formula  space group  system  theory  remark  result
Ga$_3$Al$_2$N$_2$Sb$_2$P  #8  -  DFT-r2SCAN  -  density 5.043 g/cm^3; mean NN distance 2.143 Å; unit-cell parameter a 19.53 Å; length of lattice vector b 3.671 Å; c-axis lattice parameter 5.404 Å; ∠(a, c) of the conventional cell 105.9 degrees
DyCuSn  P63mc  -  DFT-HSE06  -  calculated energy gap 0.0 eV
Ti3Al  P63/mmc  Sr substituting for Ti, 1 in 18  SevenNet-l3i5 (machine-learned potential)  -  substitutional energy 2.8 eV
(100) Cs2HgSnTe4 surface  I-42m, #121  4.5 Å film  DFT-r2SCAN  -  EA 3.5 eV
Ga$_5$N$_2$P$_3$  #44  -  MACE-MPA-0 (machine-learned potential)  without LO-TO splitting  highest optical phonon frequency at Γ 450 1/cm
Mg$_2$FeGa$_3$(10-10) surface  #194  film 4.5 angstroms in thickness  PBEsol+SOC  -  near-Fermi-level density of states (DOS, window half-width ≈ 0.2 eV) 0.661 states/eV per atom; maximum atom-resolved spin moment 1.924 μB; largest magnitude of the atomic orbital moment μ$_L$ 0.081 μB
Y4ScSe7  Cm  neutral Se vacancy (site 4 of 7), 36-atom cell, from the pure elements  DFT-r2SCAN  -  E$_{form}$ 4.5 eV
barium zinc oxysulfide(100) surface  #29  film 6.2 angstroms in thickness  vdW-DF3-opt1  doubtful: it includes the strain energy of another functional's geometry  surface energy γ 0.5 J/m²
Te$_2$O$_3$F$_2$  #2  two-dimensional crystal, 1-layer  DFT (LDA)  -  EA 4.0 eV
Ba3Sc2HfO9  P-3m1  -  DFT-r2SCAN  -  near-Fermi-level density of states (DOS, window half-width ≈ 0.4 eV) 0.806 states/eV per atom
chalcopyrite CuGaTe2  I-42d  Pt substituting for Cu, 1 in 8  DFT-r2SCAN  -  unit-cell parameter a 6.023 Å; c-axis lattice parameter 12.10 Å; average distance from the impurity site to the 4 nearest atoms 2.600 Å; lattice volume change on a per-atom basis 0.361 %
gamma-indium monoselenide  -  niobium incorporated on the indium sublattice (NbIn) (site 2 of 2), on 1 of 14 sublattice sites  TM  -  net magnetic moment of the simulation cell (spin only) 2 μB; maximum atom-resolved spin moment 1.282 μB
Sr$_3$Sb$_2$S$_4$Te$_2$  #166  -  r2SCAN+rVV10  -  calculated largest energy gap near the Fermi level 0.990 eV; calculated HOMO-LUMO energy gap ΔE$_{HL}$ 0.990 eV
Cs2CaZn2Se2S2  C2/m  -  DFT-PBEsol  -  formation enthalpy -1.2 eV atom⁻¹
LiCo$_6$Ge$_6$(10-11) surface  #191  film 3.7 angstroms in thickness  SOGGA  -  near-Fermi-level density of states (DOS, window half-width ≈ 0.2 eV) 1.064 states/eV per atom
Mg3PdAl3Sn2  P-62m  -  DFT-PBEsol  -  volume per atom 20 Å3/atom